Calculated properties

Q: What does DFT (LDA) give for Cu2STe (I-42d)?
A: The density of states within about 0.2 eV of the Fermi level is 0.658 states/eV per atom.

Q: What does r2SCAN+rVV10 give for TaSn₂TiSe₅S₃ (No. 6) (remark: doubtful: it includes the strain energy of another functional's geometry)?
A: The energy of mixing from TiSn2TaS8 and TiSn2TaSe8 in the P2/m structure is -3.681 meV/atom.

Task: estimate the DFT-HSE06 result for a slab model of the (001) surface of TiScSi (~7 Å thick, indexed on the ordered crystal's axes, outermost Sc replaced by Zr).
Answer: work function 3.20 eV

Q: What does optB88-vdW give for SnCd₄S₃Te₂ (No. 8)?
A: The density of states within about 0.4 eV of the Fermi level is 0.198 states/eV per atom.